DFT results

cubic Ni3Si [Pm-3m], random substitution of nickel by silicon, concentration 8% on the nickel sublattice, 5.8 per 100 sites overall by r2SCAN on PBEsol geometries -> density of states at the Fermi level 0.60 states/(eV atom)
Os [P63/mmc], free-standing 1.5 nm diameter [0001] nanowire, 54 atoms per repeat by RPBE on rescaled r2SCAN geometries (remark: functionals differ widely on its moments) -> density of states at the Fermi level 1.14 states/(eV atom)
Ir [Fm-3m], randomly placed interstitial N atoms, 5.8 per 100 lattice sites by LDA on PBEsol geometries -> density of states at the Fermi level 0.92 states/(eV atom)
cubic Mo [Im-3m], unsupported (100) film with a thickness of 0.95 nm, made, 6-atomic-layer-thick film by PBEsol + non-self-consistent spin-orbit coupling on rescaled r2SCAN geometries -> density of states at the Fermi level 0.875 states/(eV atom)
NiAl [Pm-3m], free-standing 0.72 nm thick (100) film, 5 atomic layers, both faces Al-terminated, with 6.1 N atoms/nm² adsorbed in an ordered layer on the top face by RPBE on rescaled r2SCAN geometries -> density of states at the Fermi level (per atom of the conductor) 0.706 states/(eV atom)
cubic Cu [Fm-3m], unsupported (110) film with a thickness of 5.06 nm, made, 40-atomic-layer-thick film by r²SCAN -> density of states at the Fermi level 0.301 states/(eV atom)
cubic CoSi2 [Fm-3m], unsupported (100) film with a thickness of 0.71 nm, made, ordered array of 7.1 fluorine adatoms per nm² on the upper face of 5 atomic layers ending in silicon on both sides by RPBE on rescaled r2SCAN geometries -> density of states at the Fermi level (per atom of the conductor) 0.479 states/(eV atom)
orthorhombic Ru2Si [Pnma], unsupported (001) film with a thickness of 0.62 nm, made, 10-atomic-layer slab, Si-terminated on both sides, unrelaxed spacing of 0.24 Å to the subsurface Ru layer by PBEsol + non-self-consistent spin-orbit coupling on rescaled r2SCAN geometries -> density of states at the Fermi level 0.715 states/(eV atom)
cubic W [Im-3m], randomly distributed O interstitials, concentration of 6.0 per 100 host sites by r2SCAN on PBEsol geometries -> density of states at the Fermi level 0.42 states/(eV atom)
cubic IrAl [Pm-3m], anti-site disordering, long-range order parameter S = 0.75, with 1 fully ordered and 0 fully disordered by r2SCAN on PBEsol geometries (remark: a cell changed shape, which a film might not allow) -> density of states at the Fermi level 0.31 states/(eV atom), energy above the perfect crystal 0.254 eV/atom
tetragonal TiAl [P4/mmm], free-standing [100] NW (diameter 0.45 nm), indices of the four-atom cell, 4 atoms per repeat, as Al2Ti2 by PBEsol on rescaled r2SCAN geometries -> density of states at the Fermi level 0.650 states/(eV atom)
cubic CoAl [Pm-3m], free-standing [100] NW (diameter 1.74 nm), wire stoichiometry Al30Co30, 60 atoms in the 1D unit cell by r2SCAN on rescaled PBEsol geometries -> density of states at the Fermi level 0.300 states/(eV atom)
Ta [Im-3m], randomly placed Al atoms on Ta sites, 3.0 per 100 lattice sites by r2SCAN on PBEsol geometries -> density of states at the Fermi level 1.1 states/(eV atom)
cubic Al [Fm-3m], unsupported (111) film with a thickness of 0.69 nm, made, slab of 3 atomic layers, ordered F adlayer (7.3 atoms/nm²) on the top surface by r²SCAN (remark: partly reconstructed from the ideal cut) -> density of states at the Fermi level (per atom of the conductor) 0.420 states/(eV atom)
tetragonal Al4Ca [I4/mmm], anti-site disordering, long-range order parameter S = 0.00, with 1 fully ordered and 0 fully disordered by LDA on PBEsol geometries (remark: the lattice partly rebuilt itself on relaxing; a cell changed shape, which a film might not allow) -> density of states at the Fermi level 0.45 states/(eV atom), energy above the perfect crystal 0.099 eV/atom
NbAs [I41md], free-standing 0.59 nm thick (001) film, 4 atomic layers, unlike faces with the top one Nb-terminated, with 8.3 H atoms/nm² adsorbed in an ordered layer on the top face by RPBE on rescaled r2SCAN geometries (remark: functionals differ widely on its moments) -> density of states at the Fermi level (per atom of the conductor) 0.645 states/(eV atom)
orthorhombic NiSi [Pnma], unsupported (100) film with a thickness of 0.77 nm, made, 12-atomic-layer slab, Si-terminated on both sides, unrelaxed spacing of 0.87 Å to the subsurface Ni layer by RPBE on rescaled r2SCAN geometries -> density of states at the Fermi level 0.510 states/(eV atom)
cubic RuAl [Pm-3m], unsupported (110) film with a thickness of 0.63 nm, made, 3-atomic-layer-thick film by PBEsol + non-self-consistent spin-orbit coupling on rescaled r2SCAN geometries -> density of states at the Fermi level 0.901 states/(eV atom)
Ta54Si36C10 as a non-crystalline solid, formed by rapid cooling of the melt by r2SCAN on PBEsol geometries (remark: a learned potential made the glass) -> density of states at the Fermi level 0.43 states/(eV atom)
cubic TaC [Fm-3m], random substitution of carbon by chlorine, concentration 12% on the carbon sublattice, 5.8 per 100 sites overall by LDA on PBEsol geometries -> density of states at the Fermi level 0.34 states/(eV atom)
hexagonal MoP [P-6m2], free-standing [0001] NW (diameter 0.96 nm), wire stoichiometry Mo8P8, 16 atoms in the 1D unit cell by PBEsol on rescaled r2SCAN geometries (remark: functionals differ widely on its moments) -> density of states at the Fermi level 0.787 states/(eV atom)
orthorhombic Ni2Si [Pnma], free-standing [001] NW (diameter 0.48 nm), wire stoichiometry Ni8Si4, 12 atoms in the 1D unit cell by RPBE on rescaled r2SCAN geometries (remark: functionals differ widely on its moments; its moments gain little, and may vanish with more k-points) -> density of states at the Fermi level 0.751 states/(eV atom)
hexagonal NbSi2 [P6222], random substitution of silicon by niobium, concentration 5% on the silicon sublattice, 3.2 per 100 sites overall by GGA-PBEsol -> density of states at the Fermi level 0.41 states/(eV atom)
cubic CoSi [P213], random substitution of silicon by carbon, concentration 6% on the silicon sublattice, 3.1 per 100 sites overall by GGA-PBEsol -> density of states at the Fermi level 0.21 states/(eV atom)